- tetragonal Ba₂F₂Sb₃Sr₄ in I4/mmm, no. 139: r2SCAN+rVV10 states at the Fermi level 0.58 per eV per atom